DFT results

When orthorhombic TiTa in Cmmm (-1% (010) biaxial strain) is calculated with PBE, the V/N is 17.5 Å3/atom.
When Na2Be2O3 in P21/c (+1.12% shear strain between [001] and [010]) is calculated with PBEsol (remark: without LO-TO splitting), the highest optical phonon frequency at Γ is 822 cm-1.
When an isolated sheet of VSnSe₄ (in-plane ε_xx = ε_yy = +1.6%) is calculated with PBEsol, the E_vac − E_F is 5.52 eV.
We ran GW (G0W0 from PBE) on hexagonal ordered Si₀.₅Ge₀.₅ in P-6m2 (-1.5% (10-10) biaxial strain) and found that its calculated band-gap energy is 0.61 eV. Experiment gives Si0.5Ge0.5 (alloy, amorphous) an optical gap of 1.45 eV (film, hydrogenated a-Si,Ge:H, about 50 at.% Ge, glow discharge, Tauc plot).
We ran rVV10 on SbNbTe4 in P-6m2 and found that its V/N is 31.0 Å3/atom.
We ran PBEsol on matlockite-type BaFI (ε_[100] = -0.8%, uniaxial) and found that its electron effective mass m* is 0.46 m_e.
When tetragonal MnFe₂Ni₉ in P4/mmm (+1.6% (001) biaxial strain) is calculated with MEAM (force field), the strain-induced change in total energy is 4.480 meV per atom and the mean in-plane normal stress in the tension-positive convention is 3.889 GPa.
When hexagonal HfZrMn₂Si₂ in P-62m is calculated with PBE, the enthalpy of formation is -0.68 eV per atom.